First-principles data

formula	symmetry	system	theory	remark	result
Hf₆NbC₇	R-3m, No. 166	neutral missing C atom (site 3 of 4), 42-atom supercell	r²SCAN	-	density of states N(E) averaged over approximately EF ± 0.4 eV 0.188 states/eV per atom
La₂Pt₂Ge₃	P2₁/m, No. 11	La-site Ca (9-fold site), 1 out of 8	r²SCAN	-	a-axis length 4.413 Å; unit-cell parameter b 7.122 Å; length of lattice vector c 9.613 Å; average nearest-neighbor distance at the 9-coordinate dopant site 3.255 Å; relative change in volume per atom -0.333 %
ordered Cd₀.₅Zn₀.₅S₀.₅Se₀.₅	Pmn2₁, No. 31	Se-site Cl, 1 out of 8	r²SCAN+SOC	doubtful: it includes the strain energy of another functional's geometry	substitutional energy 1.11 eV
RuCo₂Ni	R3m, No. 160	(11-20)-oriented surface, film thickness 3.8 Å	HSE06	doubtful: the run may have ended in a false, metastable or unconverged electronic or spin state	magnetic moment 1.67 μ_B/atom
Ti₄AuZnC₂	P-6m2, No. 187	Zn-site Al, 1 out of 4	HSE06	-	density of states N(E) averaged over approximately EF ± 0.4 eV 0.463 states/eV per atom
Sc₂RuAl₃	P6₃/mmc, No. 194	(10-10)-oriented surface, film thickness 13.7 Å	MACE-MPA-0 (machine-learned potential)	-	specific surface energy 1.40 J/m^2
RbCoBiCl6	P312	(11-20) surface, 10.0 Å film	HISS	-	IP 7.87 eV
Zr₄AuIn₃	P4/mmm, No. 123	neutral Au on the In site (site 1 of 2), 32-atom supercell	PBEsol	-	density of states N(E) averaged over approximately EF ± 0.4 eV 0.720 states/eV per atom